{"formula": "Cl-covered Si(001)-2×1, strained by −1.5% in its plane", "case": "reaction SiCl2(g) + Cl* → SiCl3* (insertion in a surface bond) at a surface Si atom, 2.29 nm² cell", "xc": "rev-vdW-DF2//r2SCAN+rVV10", "remark": "not checked against measurements", "E_ads before reaction (negative = bound) [eV]": -0.26, "reaction energy relative to the separated reactants [eV]": -1.20}
{"formula": "five-coordinate site of α-AlF₃(011̄2)", "case": "ligand transfer F* + AlCl(CH3)2 → CH3* + AlFCl(CH3), which hands CH3 to a top Al atom (originally bonded to 5 F), 1.92 nm² slab cell", "xc": "HSE06-D3(BJ)//r2SCAN+rVV10", "remark": "not checked against measurements", "E_ads before reaction (negative = bound) [eV]": -2.12, "reaction energy from the separated reactants to the separated products [eV]": 0.89, "final-state energy before desorption, relative to the separated reactants [eV]": -1.80, "ΔE_des of the gaseous product [eV]": 2.69}
{"formula": "GaN (0001) growth surface, 2×2, with N adatoms and H surface coverage", "case": "reaction H(g) + H* → H2(g) (abstraction by a radical) at a surface N adatom, in-plane supercell area 1.05 nm²", "xc": "r2SCAN+rVV10", "remark": "not checked against measurements", "E_ads before reaction (negative = bound) [eV]": -0.05, "reaction energy from separated reactants to separated products [eV]": 0.18, "product-complex energy relative to the separated reactants (products adsorbed, not yet desorbed) [eV]": 0.13, "energy of desorption of the gaseous product [eV]": 0.05}
{"formula": "F-covered bixbyite In₂O₃(111) with 3.4 F atoms per nm²", "case": "ligand transfer F* + SOCl2 → Cl* + SOFCl, which hands Cl to a top In atom (originally bonded to 3 O and 3 F), 1.78 nm² slab cell", "xc": "HSE06-D3(BJ)//r2SCAN+rVV10", "remark": "not checked against measurements", "E_ads before reaction (negative = bound) [eV]": -0.95, "final-state energy before desorption, relative to the separated reactants [eV]": 0.17, "overall reaction energy for the lowest-energy surface structure found, separated reactants to separated products [eV]": -0.59}
{"formula": "otherwise H-covered Ge(110)", "case": "reaction SiH3CH3(g) → SiH3* + CH3* (dissociative adsorption) at two bonded surface atoms (bare Ge and bare Ge), 1.36 nm² cell", "xc": "rev-vdW-DF2//r2SCAN+rVV10", "remark": "not checked against measurements", "E_ads before reaction (negative = bound) [eV]": -0.36, "reaction energy relative to the separated reactants [eV]": -1.11}
{"formula": "hydroxylated monoclinic ZrO₂(1̄11) with 4.5×10¹⁴ cm⁻² bridging OH groups", "case": "reaction O-H* + BCl3 → O-BCl2* + HCl (first ligand exchange), in-plane supercell area 1.33 nm²", "xc": "rev-vdW-DF2//r2SCAN+rVV10", "remark": "not checked against measurements", "E_ads before reaction (negative = bound) [eV]": -2.06, "best-site reaction energy including product desorption, from separated reactants to separated products (best of the sites found) [eV]": -2.12}
{"formula": "amorphous HfO2 with 6.7 F per nm²", "case": "ligand transfer F* + Hacac → acac* + HF, which hands acac to a top Hf atom (originally bonded to 5 F and 1 O), 1.19 nm² cell", "xc": "rev-vdW-DF2//r2SCAN+rVV10", "remark": "not checked against measurements; one patch of a glass that a learned potential made; the surface is metastable, as it has a lower form", "E_ads before reaction (negative = bound) [eV]": -1.38, "final-state energy before desorption, relative to the separated reactants [eV]": -0.55, "overall reaction energy for the lowest-energy surface structure found, separated reactants to separated products [eV]": -0.33}
{"formula": "a-SiO₂, surface OH number density = 4.1 per nm²", "case": "etch step (*O)SiF3 + HF(g) → *OH + SiF4(g) (HF breaking the last Si-O back bond, with a neighbouring group of the surface as the proton's relay; once the site has reacted with 1 HF), one Si at the site coordinated before the step to F at 1.56, 1.57 and 1.57 Å and O at 1.59 Å, 1.45 nm² simulation cell", "xc": "HSE06-D3(BJ)//r2SCAN+rVV10", "remark": "not checked against measurements; one patch of a glass that a learned potential made; one site of one small amorphous model; the surface is metastable, as it has a lower form", "E_ads before reaction (negative = bound) [eV]": -0.72, "reaction energy from the separated reactants to the separated products [eV]": 0.09, "energy of the separated products relative to the separated reactants, at the most favourable site found [eV]": -0.12, "final-state energy before desorption, relative to the separated reactants [eV]": -0.26}
{"formula": "clean IrO₂(110)", "case": "etch step CHF3(g) → CHF (on 1 O) + 2 F (each on 1 Ir) (CHF3 breaking its C-F bond), 1.20 nm² slab cell", "xc": "rev-vdW-DF2//r2SCAN+rVV10", "remark": "not checked against measurements", "E_ads before reaction (negative = bound) [eV]": -0.60}
{"formula": "clean Si(001)-2×1 covered by a two-atomic-layer Ge overlayer", "case": "reaction SiHCl3(g) → SiHCl2* + Cl* (dissociative adsorption; the two halves go to the two atoms of one dimer) at whichever two nearby dimer atoms give the lowest path (bare Ge and bare Ge), in-plane supercell area 2.36 nm²", "xc": "RPBE//r2SCAN+rVV10", "remark": "not checked against measurements", "E_ads before reaction (negative = bound) [eV]": 0.18, "reaction energy relative to the separated reactants [eV]": -0.59}
{"formula": "clean GaAs(001) β2(2×4)", "case": "reaction Zn(CH3)2(g) → ZnCH3* + CH3* (dissociative adsorption) at the two atoms of one dimer (bare As and bare As), dimer of the uppermost layer, lateral cell area of 2.55 nm²", "xc": "rev-vdW-DF2//r2SCAN+rVV10", "remark": "not checked against measurements", "E_ads before reaction (negative = bound) [eV]": -0.36, "reaction energy relative to the separated reactants [eV]": -0.50}
{"formula": "AlN(101̄0) surface terminated by one OH per top-layer Al and one H per top-layer N", "case": "reaction O-H* + MoO2Cl2 → O-MoO2Cl* + HCl (first ligand exchange), in-plane supercell area 0.93 nm²", "xc": "r2SCAN+rVV10", "remark": "not checked against measurements", "E_ads before reaction (negative = bound) [eV]": -1.59, "reaction energy from separated reactants to separated products [eV]": -0.47, "best-site reaction energy including product desorption, from separated reactants to separated products (best of the sites found) [eV]": -0.52, "product-complex energy relative to the separated reactants (products adsorbed, not yet desorbed) [eV]": -0.78, "energy of desorption of the gaseous product [eV]": 0.32}